crystal	space group	case	functional	theoretical energy gap [eV]
HfSbS4	C2/m	-	HSE06+D3(BJ)	0.00
Mn3PtPdNi7	Pmmm	-	PBEsol+SOC	0.00
Cd2Zn2S3Se	R3m	-	PBEsol	1.07
Rb4Te3Se	Pm	-	LDA	0.69
C6H10O6	C2	under an applied pressure of 4 GPa	GW (G₀W₀@HSE06)	8.07
K2HgSiTe4	I-42m	-	PBEsol	0.65
SNF3	Pnma	at 6 GPa	DD-PBE0	8.97
TiIrCuIn	F-43m	lattice fixed to that of ZrIrCuIn	PBEsol+DMFT	0.00